According to DFT-LDA, Al2W2Ti (P4/mbm, No. 127) has a mean density of states in a window of roughly ±0.2 eV centred on EF of 0.365 states/eV per atom. At the r²SCAN+SOC level, AuMgSrGe2 (I-4m2, No. 119) shows a mean atomic volume of 21.6 Å3/atom. According to HSE06 hybrid DFT, MgZn3S2Te2 (C2) (-1.6% uniaxial strain along [100]) has a length of lattice vector a of 12.77 Å, a unit-cell edge length b of 5.893 Å, a length of lattice vector c of 5.885 Å, a density of 4.512 g cm⁻³, an average nearest-neighbor distance ⟨dNN⟩ of 2.448 Å and a shortest Te–neighbor distance in the first coordination shell of 2.635 Å. According to HSE06+D3, InSbCl6 (P312, No. 149) has a lowest ω_opt(Γ) (< 0 if imaginary) of 18.92 cm⁻¹. At the DFT-LDA level, aluminum orthoarsenate (AlAsO4) (Cmmm, No. 65) shows a shear sound speed (polycrystalline) of 5.342 km s⁻¹ and an elastic Debye temperature θD of 851.2 K. At the r2SCAN meta-GGA level, barium lithium orthosilicate (Li2BaSiO4) (I-42m, No. 121) shows a density of 4.090 g cm⁻³, an average nearest-neighbor distance ⟨dNN⟩ of 1.881 Å, a length of lattice vector a of 5.300 Å, a length of lattice vector c of 7.034 Å and an average distance from the Si site to its 4 nearest neighbors of 1.647 Å. At the MS2 level, GaCuLaSr (F-43m, No. 216) shows a mean density of states in a window of roughly ±0.2 eV centred on EF of 0.691 states/eV per atom and a mean Fermi speed of 4.458 10⁵ m/s. At the PBEsol+DMFT level, Ni2SrSi2 (I4/mmm, No. 139) shows a max. long-lived d moment (PM state) of 0.059 Bohr magnetons, a max. instantaneous d moment of 0.970 Bohr magnetons and a QP mass enhancement of 1.152. At the HSE03 level, AuHf4C2S (P-6m2, No. 187) shows a mean density of states in a window of roughly ±0.2 eV centred on EF of 0.442 states/eV per atom. At the DFT-LDA level, ZnV2O4 (Fd-3m) (remark: not the ground state; doubtful: it includes the strain energy of another functional's geometry) shows an enthalpy of formation of -2.31 eV per atom. At the DFT-LDA level, AlAgPdHf (F-43m, No. 216) shows a second-order elastic constant C44 of 54.01 GPa and a νH of 0.422. According to r2SCAN meta-GGA, Cu3NaSSe (P3m1, No. 156) (remark: doubtful) has a total (electronic + ionic) dielectric constant of 12.1.